compound  case  functional  remark  mean Born effective charge of Be along a [e]  mean Born effective charge of Be along b [e]  mean Born effective charge of Be along c [e]  mean Born effective charge of O along a [e]  mean Born effective charge of O along b [e]  mean Born effective charge of O along c [e]
anatase TiO2 supercell of 16 formula units with 1 Be and 2 Sb substituting for Ti  space group P1, fully optimized lattice, most stable atomic arrangement found, axes referred to ideal anatase with a ≤ b  PBEsol on r²SCAN+rVV10 geometries  not checked against measurements  2.46  2.12  2.20  -2.90  -2.87  -2.60